DFT results

YScCo2Ge2 (space group P-3m1)
functional: DFT (r2SCAN)
unscreened plasma energy of free electrons: 3.71 eV
least unscreened plasma energy over polarisations: 3.11 eV
lowest plasmon: 16.03 eV
sunlight absorbed by an opaque piece: 52 %
daylight through a 10 nm film: 34 %
width of hyperbolic range: 0.00 eV

Rh4PtGa5 (space group #123)
functional: DFT (r2SCAN)
unscreened plasma energy of free electrons: 4.81 eV
least unscreened plasma energy over polarisations: 4.58 eV
lowest plasmon: 19.00 eV
sunlight absorbed by an opaque piece: 43 %
daylight through a 10 nm film: 33 %
width of hyperbolic range: 0.00 eV